Calculated properties

crystal & symmetry & case & functional & result \\
\hline
HgAu2S2 & P41212 & - & r2SCAN+rVV10 & crystallographic density D$_{x}$ 9.52 g/cm3; ΔE vs. competing phases -5 meV/atom; cohesion energy 3.04 eV/atom \\
Be3 Co2 & No. 164 & no spin & DFT (r2SCAN) & crystallographic density D$_{x}$ 4.92 g/cm3; cohesion energy 3.95 eV/atom; D(E$_{F}$) 0.72 per eV per atom \\